First-principles data

- ZnBeSi₂O₆ (No. 72): r2SCAN meta-GGA electron density of states mass 0.52 m_e, effective density of conduction states at 300 K 9.5e+18 per cm³, distance to the next conduction band 2.33 eV, hole mass 2.2 m_e, hole density of states mass 3.4 m_e, effective density of valence states at 300 K 1.6e+20 per cm³
- Sr₃CdPtO₆ (No. 167): r2SCAN meta-GGA electron density of states mass 0.49 m_e, effective density of conduction states at 300 K 8.6e+18 per cm³, distance to the next conduction band 0.10 eV, hole mass 2.1 m_e, hole density of states mass 4.6 m_e, effective density of valence states at 300 K 2.5e+20 per cm³
- LiCr₂TaO₆ (No. 146): r²SCAN+U electron density of states mass 6.1 m_e, effective density of conduction states at 300 K 3.8e+20 per cm³, distance to the next conduction band of its spin 0.14 eV, hole mass 18 m_e, hole density of states mass 25 m_e, effective density of valence states at 300 K 3.1e+21 per cm³
- Cs₂PbYbCl₆ (No. 225): r²SCAN+rVV10 electron density of states mass 1.4 m_e, effective density of conduction states at 300 K 4.2e+19 per cm³, distance to the next conduction band 0.43 eV, distance to the next valence band 0.00 eV
- LiBaNb₂O₆F (No. 119): r2SCAN meta-GGA electron density of states mass 1.8 m_e, effective density of conduction states at 300 K 6e+19 per cm³, distance to the next conduction band 0.01 eV, hole mass 1.6 m_e, hole density of states mass 3.7 m_e, effective density of valence states at 300 K 1.8e+20 per cm³
- C₅H₄BrClCuN (No. 14): r²SCAN+rVV10 electron density of states mass 11 m_e, effective density of conduction states at 300 K 9.4e+20 per cm³, distance to the next conduction band 0.00 eV, hole mass 4.8 m_e, hole density of states mass 5.6 m_e, effective density of valence states at 300 K 3.3e+20 per cm³
- OsC₃O₃Cl₂ (No. 12): r²SCAN+rVV10 electron density of states mass 3.9 m_e, effective density of conduction states at 300 K 1.9e+20 per cm³, distance to the next conduction band 0.59 eV, hole mass 6.6 m_e, hole density of states mass 8.6 m_e, effective density of valence states at 300 K 6.4e+20 per cm³
- SrBeZr₂N₄ (No. 63): r2SCAN meta-GGA electron density of states mass 0.42 m_e, effective density of conduction states at 300 K 7e+18 per cm³, distance to the next conduction band 0.57 eV, hole mass 0.95 m_e, hole density of states mass 1.4 m_e, effective density of valence states at 300 K 4.3e+19 per cm³
- KInBrCl (No. 99): r²SCAN+rVV10 electron density of states mass 0.68 m_e, effective density of conduction states at 300 K 1.4e+19 per cm³, distance to the next conduction band 0.67 eV, hole mass 0.35 m_e, hole density of states mass 0.55 m_e, effective density of valence states at 300 K 1e+19 per cm³
- Cs4AmO4 (C2/m): r2SCAN meta-GGA electron density of states mass 4.9 m_e, effective density of conduction states at 300 K 2.7e+20 per cm³, distance to the next conduction band of its spin 0.31 eV, distance to the conduction bottom of the other spin 0.45 eV, hole mass 1.5 m_e, hole density of states mass 3.5 m_e
- AlF₃ (No. 204): r2SCAN meta-GGA electron density of states mass 0.56 m_e, effective density of conduction states at 300 K 1e+19 per cm³, distance to the next conduction band 4.68 eV, hole mass 5.4 m_e, hole density of states mass 11 m_e, effective density of valence states at 300 K 9.3e+20 per cm³
- Er₂NCl₃ (No. 12): r²SCAN+rVV10 electron density of states mass 1.5 m_e, effective density of conduction states at 300 K 4.8e+19 per cm³, distance to the next conduction band 1.45 eV, hole mass 2.4 m_e, hole density of states mass 8.0 m_e, effective density of valence states at 300 K 5.6e+20 per cm³
- TlBa₂NpF₈ (No. 119): r2SCAN meta-GGA electron density of states mass 5.4 m_e, effective density of conduction states at 300 K 3.1e+20 per cm³, distance to the next conduction band of its spin 0.04 eV, hole density of states mass 24 m_e, effective density of valence states at 300 K 2.9e+21 per cm³, distance to the next valence band of its spin 0.03 eV
- NaCu₂AcF₈ (No. 97): r2SCAN meta-GGA electron density of states mass 27 m_e, effective density of conduction states at 300 K 3.5e+21 per cm³, distance to the next conduction band of its spin 0.00 eV, hole density of states mass 21 m_e, effective density of valence states at 300 K 2.4e+21 per cm³, distance to the next valence band of its spin 0.00 eV
- NaMg₄As₃ (No. 166): r2SCAN meta-GGA electron density of states mass 0.31 m_e, effective density of conduction states at 300 K 4.3e+18 per cm³, distance to the next conduction band 0.85 eV, hole mass 1.1 m_e, hole density of states mass 2.0 m_e, effective density of valence states at 300 K 7.1e+19 per cm³
- Ra2MnMoO6 (Fm-3m): r²SCAN+U electron density of states mass 3.4 m_e, effective density of conduction states at 300 K 1.6e+20 per cm³, distance to the next conduction band of its spin 0.26 eV, hole mass 6.3 m_e, hole density of states mass 11 m_e, effective density of valence states at 300 K 9.7e+20 per cm³